Simulation summary

Formula, System, Method, Remark, "Core-level Ru 3d5/2 binding energy (from the Fermi level, calibrated to one measured line) [eV]", Core-level Ru 3d5/2 binding-energy shift (relative to the substrate's own line) [eV]
Ru(0001) with one hcp-bound O atom per four top-layer Ru atoms (2×2 periodicity), "surface Ru atom (bonded to 9 Ru, and to C of the adsorbate; 1.1 Å below the adsorbate-free surface's top heavy atom) beside reacted CF (split into CO (with O from the slab, on Ru) and F (on Ru)), coverage 0.99 per nm²", RPBE ΔSCF on r2SCAN+rVV10 geometries, "its lab check passed, but had no case like this; other products may be lower", 279.85, -0.15